| compound | system | method | remark | result |
|---|---|---|---|---|
| 2H-WSe₂ (P63/mmc) with 6.25% of the Se atoms replaced by N (2.0×10²¹ cm⁻³) | bulk layered crystal, periodic array of neutral dopants, at the undoped r2SCAN+rVV10 lattice, no spin-orbit coupling | TASK on r2SCAN+rVV10 geometries | not checked against measurements; its carriers are neither clearly free nor bound; the valence band edge is ill-defined | theoretical mean energy of the impurity band in the gap (above the valence band edge) 0.11 eV; theoretical bottom of the impurity band in the gap (above the valence band edge) -0.38 eV; theoretical top of the impurity band in the gap (above the valence band edge) 1.14 eV; filling of the impurity band in the gap 50 %; share on N of the impurity band in the gap 10 %; share on N's neighbors of the impurity band in the gap 62 % |
| 4H-SiC (P63mc) with P on 6.25% of the C sites (3.0×10²¹ cm⁻³) | periodic array of neutral dopants, site beside 4 Si (hexagonal), at the undoped r2SCAN lattice, site symmetry 3m, no spin-orbit coupling | r2SCAN meta-GGA | not checked against measurements; another form is close in energy, and other methods may prefer it; its carriers are neither clearly free nor bound | theoretical mean energy of the impurity band in the gap (above the valence band edge) 2.05 eV; theoretical bottom of the impurity band in the gap (above the valence band edge) 0.95 eV; theoretical top of the impurity band in the gap (above the valence band edge) 2.62 eV; filling of the impurity band in the gap 50 %; share on P of the impurity band in the gap 9 %; share on P's neighbors of the impurity band in the gap 32 % |
| In2O3 (Ia-3) with Si on 6.25% of the In sites (1.9×10²¹ cm⁻³) | periodic array of neutral dopants, site beside 6 O, at the undoped r2SCAN lattice, site symmetry -3, no spin-orbit coupling | HSE06 on r2SCAN geometries | not checked against measurements; another form is close in energy, and other methods may prefer it | theoretical mean energy of the impurity band in the gap (above the valence band edge) 0.06 eV; theoretical bottom of the impurity band in the gap (above the valence band edge) 0.00 eV; theoretical top of the impurity band in the gap (above the valence band edge) 0.11 eV; filling of the impurity band in the gap 100 %; share on Si of the impurity band in the gap 0.0 %; share on Si's neighbors of the impurity band in the gap 54 % |
| O-doped GaAs (F-43m, 6.9×10²⁰ cm⁻³, 3.12% of As sites substituted) | periodic array of neutral dopants, at the undoped r2SCAN lattice, no spin-orbit coupling | r2SCAN meta-GGA | not checked against measurements; its carriers are neither clearly free nor bound | theoretical mean energy of the impurity band in the gap (above the valence band edge) 0.86 eV; theoretical bottom of the impurity band in the gap (above the valence band edge) 0.08 eV; theoretical top of the impurity band in the gap (above the valence band edge) 1.02 eV; filling of the impurity band in the gap 50 %; share on O of the impurity band in the gap 7 %; share on O's neighbors of the impurity band in the gap 33 % |
| SiC (polytype 3C, space group F-43m, dopant Bi, C-site dopant occupancy 6.25%, concentration 3.0×10²¹ cm⁻³) | periodic array of neutral dopants, at the undoped r2SCAN lattice, no spin-orbit coupling | TASK on r2SCAN geometries | not checked against measurements; the valence band edge is ill-defined | theoretical mean energy of the impurity band in the gap (above the valence band edge) 0.48 eV; theoretical bottom of the impurity band in the gap (above the valence band edge) 0.05 eV; theoretical top of the impurity band in the gap (above the valence band edge) 0.92 eV; filling of the impurity band in the gap 100 %; share on Bi of the impurity band in the gap 31 %; share on Bi's neighbors of the impurity band in the gap 15 % |
| Te-substituted 4H-SiC (P63mc, 2.08% of C atoms replaced, dopant density 1.0×10²¹ cm⁻³) | periodic array of neutral dopants, site beside 4 Si (hexagonal), at the undoped r2SCAN lattice, site symmetry m, no spin-orbit coupling | r2SCAN meta-GGA | not checked against measurements; another form is close in energy, and other methods may prefer it | theoretical mean energy of the impurity band in the gap (above the valence band edge) 1.88 eV; theoretical bottom of the impurity band in the gap (above the valence band edge) 1.46 eV; theoretical top of the impurity band in the gap (above the valence band edge) 2.02 eV; filling of the impurity band in the gap 100 %; share on Te of the impurity band in the gap 6 %; share on Te's neighbors of the impurity band in the gap 24 % |